Simulation summary

compound & symmetry & case & functional & remark & result \\
\hline
At$_{2}$ClLa & R3m & biaxial ε$_{∥}$ = +1%, (0001) plane & r2SCAN+D3(BJ) & - & hole mass (harmonic mean over directions) 0.534 m_e; energy relative to the unstrained cell 1.823 meV/atom; mean in-plane stress, positive in tension 0.793 GPa \\
LaOSi & R$\bar{3}$m & - & MS1 & - & hole mass (harmonic mean over directions) 1.432 m_e; median energy of the optical transitions 3.900 eV \\
AlGaSSeTe & P1 & biaxial ε$_{∥}$ = -1.5%, (100) plane & PBEsol+SOC & - & hole mass (harmonic mean over directions) 0.427 m_e \\
B$_{6}$CNa & Amm2 & biaxial ε$_{∥}$ = +3%, (001) plane & GGA-PBEsol & - & hole mass (harmonic mean over directions) 0.606 m_e; energy relative to the unstrained cell 18.99 meV/atom; mean in-plane stress, positive in tension 12.19 GPa \\
RbCO & I4/mmm & - & mTASK & doubtful & hole mass (harmonic mean over directions) 3.682 m_e \\
C$_{20}$H$_{14}$N$_{2}$ & P$\bar{1}$ & at a pressure of 2 GPa & r2SCAN+D3(BJ) & - & hole mass (harmonic mean over directions) 2.544 m_e \\
In$_{2}$O$_{6}$W & I$\bar{4}$2m & - & mTASK & - & hole mass (harmonic mean over directions) 1.438 m_e \\
HgMg2Zn2STe4 & P1 & on the lattice of HgZn2Cd2STe4 & GGA-PBEsol & - & hole mass (harmonic mean over directions) 0.261 m_e \\
AuO$_{2}$P & Pm & - & r2SCAN+rVV10 & doubtful: the gap is so narrow that the bands may be inverted & hole mass (harmonic mean over directions) 0.223 m_e \\
COSe & R3m & +4.5% biaxial strain in the (10-10) plane & TASK & doubtful & hole mass (harmonic mean over directions) 3.426 m_e \\
Be2Mg5S4Se3 & R3m & - & mBJ & - & hole mass (harmonic mean over directions) 0.815 m_e \\
AlIn$_{2}$N$_{3}$ & Cm & - & r²SCAN & - & hole mass (harmonic mean over directions) 0.370 m_e \\
CaHMgP & P6$_{3}$mc & - & DFT-LDA & - & hole mass (harmonic mean over directions) 0.489 m_e \\
orthorhombic SnH$_{3}$BrClF & Pnma, no. 62 & - & DFT-LDA & - & hole mass (harmonic mean over directions) 3.024 m_e \\
Ga6AlPSb6 & Imm2 & - & r²SCAN & - & hole mass (harmonic mean over directions) 0.195 m_e \\
Cl$_{5}$Cs$_{2}$In & P4/mmm & +1% uniaxial deformation along [100], cell otherwise fixed & r²SCAN & doubtful & hole mass (harmonic mean over directions) 1.825 m_e \\